a single Ru adatom on two layers of pseudomorphic Nb on W(110) was studied in GGA-PBEsol (remark: the same calculation in r2SCAN+rVV10 missed its lab check on metal adatoms; the added element's arrangement is assumed), where its E_ads (vs. isolated atom, negative = bound) equals -6.811 eV.
a single Cu adatom on one layer of pseudomorphic Ta on Mo(110) was studied in r2SCAN+rVV10 (remark: this method missed its lab check on metal adatoms; the added element's arrangement is assumed), where its E_ads (vs. isolated atom, negative = bound) equals -4.017 eV.
Within r2SCAN+rVV10, a single Mo adatom on Cu(111) with 0.25 ML Ga substituted into the top layer (remark: this method missed its lab check on metal adatoms; the added element's arrangement is assumed) is found to have an E_ads (vs. isolated atom, negative = bound) of -2.437 eV.
an individual Ru adatom on a one-atom-thick Ni overlayer lattice-matched to its Ru(0001) substrate was studied in GGA-PBEsol (remark: the same calculation in r2SCAN+rVV10 missed its lab check on metal adatoms; the adatom is metastable, as it's lower once it enters or rearranges the surface; it's partly embedded in the top layer; the added element's arrangement is assumed), where its E_ads (vs. isolated atom, negative = bound) equals -5.904 eV.